Computed values

Q: What does r2SCAN+rVV10//rev-vdW-DF2 give for the reaction HCOOH* → COOH* + H* on Mo(321) precovered with 9.0 CO per nm² (1.11 nm² cell) (remark: the same calculation in rev-vdW-DF2 missed its lab check on clean surfaces' barriers; the layer rearranges into a higher form than its reference, and a lower one may exist; the layer has a lower arrangement that the search missed; the search may have missed a lower arrangement of the layer)?
A: The reverse barrier height, Eb,rev, from products at infinite separation on the surface is 0.91 eV.